DFT results

Y2Ti3O9 in Pnma was studied in hybrid DFT (HSE06), where its calculated Eg equals 3.88 eV.

Within DFT (r2SCAN), Cs₂TlGdF₆ (cesium thallium gadolinium fluoride) in Fm3̄m is found to have a calculated Eg of 4.89 eV.

Within DFT (r2SCAN), ordered LaIr₂As₁.₅P₀.₅ in P4̄m2 is found to have a calculated Eg of 0.00 eV.

NaMnBr₂Cl in Cmcm was studied in hybrid DFT (HSE06), where its calculated Eg equals 4.48 eV.

BaY₂TiN₄ (barium yttrium titanium nitride) in Cmcm was studied in hybrid DFT (HSE06), where its calculated Eg equals 2.18 eV.

Within hybrid DFT (HSE06), SrAgCoF₆ (strontium silver cobalt fluoride) in P4₂nm is found to have a calculated Eg of 2.42 eV.

BaNbNiAs₂ (barium niobium nickel arsenide) in I4̄m2 was studied in DFT (r2SCAN), where its calculated Eg equals 0.00 eV.

Li₄NH in I4₁/a was studied in hybrid DFT (HSE06), where its calculated Eg equals 3.01 eV.